Calculations on Hf2N [R-3m, No. 166] with PET-OMAD-S (machine-learned potential) yield an enthalpy of formation of -1.3 eV per atom.